We ran DFT (LDA) on the (001) surface of SrHN in Cmcm (16.3 Å film) (remark: doubtful: it includes the strain energy of another functional's geometry) and found that its surface energy is 0.43 J/m2.
We ran HSE12 on the (0001) surface of NbNi3 in R-3m (6.4 Å film) (remark: doubtful: it includes the strain energy of another functional's geometry) and found that its surface energy is 2.39 J/m2.
We ran r2SCAN+SOC on a (11-20)-oriented rhombohedral SnSi3C surface in R3m, #160 (7.4 Å slab) (remark: doubtful: it includes the strain energy of another functional's geometry) and found that its surface energy is 0.84 J/m2.
When a (100)-oriented tetragonal Co2AgCu surface in I4/mmm, #139 (8.9 Å slab) is calculated with DFT-PBEsol, the surface energy is 1.83 J/m2.
We ran DFT-r2SCAN on a (100)-oriented tetragonal HfGaAl surface in P4/nmm, #129 (9.6 Å slab) and found that its surface energy is 1.78 J/m2.
We ran PET-OMat-S (machine-learned potential) on a (100)-oriented monoclinic PdAuAg4 surface in C2/m, #12 (17.0 Å slab) and found that its surface energy is 0.90 J/m2.
When a (10-11)-oriented trigonal YAlSi2 surface in P-3m1, #164 (16.9 Å slab) is calculated with MS1 (remark: doubtful: it includes the strain energy of another functional's geometry), the surface energy is 1.34 J/m2.
We ran N12 on a (11-20)-oriented hexagonal MnFe surface in P-6m2, #187 (4.9 Å slab) (remark: doubtful: it includes the strain energy of another functional's geometry) and found that its surface energy is 3.41 J/m2.
When a (010)-oriented double perovskite MgLa2ZrO6 surface (11.5 Å slab) is calculated with DFT-PBEsol, the surface energy is 1.17 J/m2.
When a (001)-oriented monoclinic Sc5Co2 surface in C2/c, #15 (12.6 Å slab) is calculated with DFT-r2SCAN, the surface energy is 1.46 J/m2.
When a (110)-oriented tetragonal MoNi2Zn surface in P4/mmm, #123 (11.1 Å slab) is calculated with DFT-HSE06 (remark: doubtful: it includes the strain energy of another functional's geometry), the surface energy is 2.25 J/m2.
We ran DFT-PBEsol on a (110)-oriented orthorhombic MgSn2Sb2 surface in Cmc21, #36 (9.1 Å slab) and found that its surface energy is 0.55 J/m2.
We ran r2SCAN+rVV10 on a (010)-oriented orthorhombic HfSnGe2O8 surface in Cmmm, #65 (9.9 Å slab) and found that its surface energy is 1.66 J/m2.
We ran DFT-PBEsol on the (110) surface of ZrCd in P4/nmm (6.5 Å film) and found that its surface energy is 1.52 J/m2.
When the (11-20) surface of YCuSi in P-6m2 (12.2 Å film) is calculated with DFT-PBEsol, the surface energy is 1.80 J/m2.
When a (11-20)-oriented rhombohedral KIrSe2 surface in R-3m, #166 (5.8 Å slab) is calculated with r2SCAN+SOC (remark: doubtful: it includes the strain energy of another functional's geometry), the surface energy is 0.79 J/m2.
We ran MACE-MPA-0 (machine-learned potential) on the (001) surface plane of tetragonal GaO (gallium monoxide) in P41212, #92 (13.5 Å slab) and found that its surface energy is 1.20 J/m2.
We ran MACE-MPA-0 (machine-learned potential) on a (110)-oriented zircon-type dysprosium arsenate surface (5.0 Å slab) and found that its surface energy is 0.84 J/m2.
We ran HISS on the (11-20) surface of Mg2YPd4Al in R-3m (9.0 Å film) (remark: doubtful: it includes the strain energy of another functional's geometry) and found that its surface energy is 1.13 J/m2.
When a (100)-oriented tetragonal BaSc2As2 surface in I4/mmm, #139 (6.6 Å slab) is calculated with DFT-r2SCAN, the surface energy is 1.05 J/m2.
When a (101)-oriented tetragonal SrNi2Si2 surface in I4/mmm, #139 (3.7 Å slab) is calculated with DFT-HSE06 (remark: doubtful: it includes the strain energy of another functional's geometry), the surface energy is 1.18 J/m2.
We ran DFT-HSE06 on the (010) surface of Pd4CuSn in C2/m (8.6 Å film) (remark: doubtful: it includes the strain energy of another functional's geometry) and found that its surface energy is 1.32 J/m2.
When a (001)-oriented orthorhombic Mg5In6Al surface in Immm, #71 (6.8 Å slab) is calculated with BEEF-vdW (remark: doubtful: it includes the strain energy of another functional's geometry), the surface energy is 0.57 J/m2.
We ran r2SCAN+SOC on the (110) surface of Sc2PtPd in Fm-3m (9.2 Å film) (remark: doubtful: it includes the strain energy of another functional's geometry) and found that its surface energy is 1.28 J/m2.